| Crystal | Symmetry | System | Theory | Remark | Result |
|---|---|---|---|---|---|
| H₂(a) → 2 H(a) over Mo(321) predosed with I to 6.3 atoms/nm² | - | periodic surface cell of 1.11 square nanometres | r²SCAN+rVV10//rev-vdW-DF2 | the same calculation in rev-vdW-DF2 missed its lab check on clean surfaces' barriers; getting through the layer probably has a higher barrier; the saddle is mainly another motion than the bond's breaking; the top lies below the separated reactants or products | activation barrier for the back reaction starting from separately adsorbed products 1.33 eV; transition-state level on the energy profile, with the gas-phase reactant as zero -0.12 eV |
| amorphous Ga-Zn oxide (Ga:Zn = 1:1) | - | O atom (bonded to 2 Ga and 1 Zn at 1.80 to 1.94 Å), defect-free, quenched sample 8 | LAK on r²SCAN geometries | such values missed their lab check; a learned potential made the glass | ¹⁷O quadrupolar coupling constant C_Q 4.80 MHz |
| amorphous InGaZnO₄ quenched at 3 K/ps | - | O atom (neighbours Ga at 1.74 Å (which has 3 O), Zn at 1.95 Å (4 O), Zn at 2.00 Å (4 O); 3.03 Å from the defect) at an O vacancy (charge +2; the missing O was bonded to 1 In, 1 Ga and 1 Zn; nearest metals Zn at 2.2 Å, Ga at 2.5 Å, In at 2.7 Å, Ga at 3.2 Å and In at 3.4 Å) | r²SCAN with half a core hole | such values missed their lab check; a learned potential made the glass | O K-edge XAS onset shift vs. the same atom in the defect-free structure -0.99 eV; ΔE_centroid (O K-edge XAS, relative to the same atom without the defect) -0.24 eV |
| baddeleyite-type hafnia | - | nitrogen dopant on an oxygen site adjacent to a nitrogen dopant on an oxygen site, at O sites with 3 Hf neighbors (average 2.08 Å) and 3 Hf neighbors (average 2.08 Å), spin moment 1 μB in the +3 charge state and 2 μB in the +2 charge state, with the +2 charge state in a metastable structure | r2SCAN | it has rearranged away from the named sites; such barriers missed their lab check, and real ones can be far lower | classical barrier to electron trapping by the defect in charge state +3, from configuration-coordinate curves 0.91 eV; ΔE_b for e⁻ capture (Marcus), initial charge state +3 0.55 eV |
| hydroxylated α-Al₂O₃(0001) surface with 15.3 bridging OH groups per nm² | - | C atom (in a molecule with no bond to the surface; bonded to 3 C and Ru; one of 2 alike) of intact adsorbed Ru(EtCp)2, θ = 0.73 nm⁻² | r²SCAN ΔSCF on r²SCAN+rVV10 geometries | its lab check passed, but had no case like this | C 1s BE (vs. E_vac of the adsorbate-free surface, one-point calibration to experiment) 289.11 eV |
| GaF₃ in amorphous form | - | top Ga atom (originally bonded to 5 F) carrying 2 C2H5 (the surface has 2 F fewer), in-plane supercell area: 1.39 nm2 | r²SCAN+rVV10 | a state may be metastable; one site of one small amorphous model | q_Bader(Ga) 1.49 e; total Bader charge on the ligands -0.62 e; outward displacement Δz of the gallium atom 1.40 Å; shortest Ga–surface bond length 1.99 Å; N_b(Ga–surface), remaining 2 |
| Al₃Os₂ | No. 139 | anti-site disordering, long-range order parameter S = 0.75 (S = 1 fully ordered, S = 0 fully random), ferromagnetic starting moments | LDA on PBEsol geometries | - | largest local magnetic moment magnitude 0.84 Bohr magnetons |
| O(2×1)/W(110) with threefold-hollow adsorption at θ_O = 0.5 | - | surface O atom (bonded to 3 W, and to Ti of the adsorbate; 0.3 Å above the adsorbate-free surface's top heavy atom; one of 2 alike) beside the adsorbed product of the step TiCl4 → TiCl3* + Cl*, θ = 0.88 nm⁻² | PBEsol ΔSCF on r²SCAN+rVV10 geometries | its lab check passed, but had no case like this; the product may have lower forms | binding energy of the O 1s photoemission line (zero at the Fermi level, calibrated using one measured line) 531.37 eV |